DFT results

Q: What does GGA-PBEsol give for the (001) facet of TiGeSi [#15] (d_slab = 4.3 Å)?
A: The surface energy σ is 1.80 J/m².

Q: What does GGA-PBEsol give for an isolated sheet of TaMo₃Se₅S₃ (remark: doubtful)?
A: The WF is 5.52 eV.

Task: estimate the GGA-PBEsol result for silicon substituting for aluminum in D03-ordered Fe₃Al (site fraction 1/8).
Answer: D(E) averaged from about 0.4 eV below to about 0.4 eV above EF 0.960 states/eV per atom, spin polarization around the Fermi energy -19.81 %, net μ_spin per cell 45.35 Bohr magnetons and largest local magnetic moment (spin contribution) 2.380 Bohr magnetons

Q: What does PET-OMat-S (machine-learned potential) give for Sn₄SeS₃ [#221] (remark: doubtful: the cell and its end members may not have kept one structure)?
A: The mixing energy relative to SnSe and SnS in the Fm-3m structure is 10.93 meV/atom.

Task: estimate the EAM (force field) result for L1₂-ordered AgPt₃.
Answer: B0 258 GPa

Q: What does r²SCAN+D3(BJ) give for Au₂BrCl [#119] (remark: doubtful: it includes the strain energy of another functional's geometry)?
A: The ΔHf is -0.26 eV/atom.

Q: What does GGA-PBE give for Al5Sb3PAs [P1]?
A: The directionally averaged hole effective mass (harmonic mean) is 0.244 m_e and the mixing energy relative to Al₅P₄As and Al₅Sb₄As in the I-4 structure is 18.96 meV/atom.

Q: What does GGA-PBE give for tin substituting for arsenic (site 3 of 3) in Al₆PAs₃Sb₂ [#1] (site fraction 1/6)?
A: The substitutional energy is 1.98 eV.

Q: What does r²SCAN+rVV10 give for W₂MoS₄Se₂ [#8]?
A: The directionally averaged hole effective mass (harmonic mean) is 0.666 m_e.

Task: estimate the GGA-PBE result for the (110) facet of zincblende AlAs [#216] (d_slab = 16.2 Å).
Answer: surface energy σ 0.71 J/m²

Q: What does GGA-PBEsol give for CdZn₃Se₂Te₂ [#35] (remark: doubtful: it includes the strain energy of another functional's geometry)?
A: The ΔHf is -0.48 eV/atom.

Task: estimate the HSE06@PBE result for an isolated sheet of MoSeTe [#156] (4L).
Answer: calculated Eg^dir 1.322 eV

Task: estimate the SevenNet-l3i5 (machine-learned potential) result for BaCa₂Ta₃O₉ [#164] (remark: doubtful: the cell and its end members may not have kept one structure).
Answer: mixing energy relative to BaTaO₃ and CaTaO₃ in the Pm-3m structure -1.657 meV/atom

Task: estimate the r²SCAN+rVV10 result for a neutral silicon antisite on the iron site in epsilon-FeSi (32-site supercell, μ_Si at the Si-rich limit) (remark: doubtful: it includes the strain energy of another functional's geometry).
Answer: defect formation energy 1.07 eV

Task: estimate the PET-OMat-S (machine-learned potential) result for FeCu₃Co₄Mn₄Ni₄ [#107].
Answer: B0 167 GPa

Q: What does optB88-vdW give for Mg3SiGe2N3P3 [P31m]?
A: The atomic volume is 17.1 A^3/atom.

Task: estimate the r²SCAN result for the (100) facet of ReGe₂ [#12] (d_slab = 4.0 Å).
Answer: surface energy σ 1.73 J/m²

Task: estimate the PET-OMat-S+D3(BJ) (machine-learned potential) result for selenium substituting for bromine in CdI2-type MgBr₂ [#164] (1-in-18 doping, with -0.5% equibiaxial strain parallel to (0001)).
Answer: substitutional energy 2.64 eV

Q: What does GGA-PBEsol give for the (11-20) facet of In₂PAs [#156] (d_slab = 6.3 Å)?
A: The VBM depth below vacuum is 5.37 eV.

Q: What does MACE-MPA-0 (machine-learned potential) give for the (100) facet of Cu₂As [#129] (d_slab = 9.4 Å)?
A: The surface energy σ is 0.73 J/m².

Q: What does LDA give for the (010) facet of Pb₃Sn₂Se₂Te₃ [#44] (d_slab = 9.4 Å)?
A: The calculated Eg^dir is 0.547 eV.

Q: What does PBE+D3(BJ) give for an isolated sheet of VSnS₃Se [#11] (2L)?
A: The mean nearest-neighbour (NN) spacing is 2.420 angstrom, the z_max − z_min of the atomic positions is 8.756 angstrom and the mean interlayer d-spacing is 5.556 angstrom.

Task: estimate the GGA-PBEsol result for zincblende SiGe.
Answer: G_Hill 56.29 GPa, E_Hill 137.3 GPa, Poisson's ratio from the Hill-averaged bulk and shear moduli 0.220, isotropic aggregate VP 6.339 km/s, vt (polycrystal) 3.801 km/s and Debye temperature from elastic constants 450.5 K

Task: estimate the r²SCAN result for the (001) facet of Li₄NH [#88] (d_slab = 4.9 Å).
Answer: electron affinity χ 1.17 eV